Calculated properties

When Ag3 Au1 Hg2 O8 (P-1, No. 2) is calculated with GGA-PBEsol, the m_e* is 1.23 m_0.
We ran GGA-PBEsol on Ba3 Nb2 O9 Zr1 (P-3m1, No. 164) and found that its density of states N(E) averaged over approximately E_F ± 0.4 eV is 0.227 states/eV per atom.
When a nanosheet of Ga1 Ge1 Sc1 Te4 is calculated with LDA (remark: doubtful), the work function φ is 5.74 eV.
When Cr1 Cu4 (I4/m, No. 87) is calculated with SevenNet-l3i5 (machine-learned potential), the cell volume per atom is 12.3 Å³ per atom.
We ran r²SCAN on Ba2 Pb1 Sr1 Te4 (P2/m, No. 10) (constrained to the Ba2SrCaTe4 lattice) and found that its Debye temperature from elastic wave velocities is 183.7 K.
We ran vdW-DF-cx on Ba1 O8 Se2 Tl2 (R-3m, No. 166) (remark: doubtful: it includes the strain energy of another functional's geometry) and found that its formation enthalpy is -1.09 eV per atom.
When Ni3 Rh2 (Immm, No. 71) (biaxially strained by -1.5% in the (001) plane) is calculated with PET-OMat-S (machine-learned potential), the cell volume per atom is 12.0 Å³ per atom.
We ran r²SCAN on Co5 W1 (Cmmm, No. 65) and found that its density of states N(E) averaged over approximately E_F ± 0.2 eV is 0.869 states/eV per atom, its spin polarization around the Fermi energy is -41.46 % and its largest local magnetic moment (spin contribution) is 1.690 Bohr magnetons.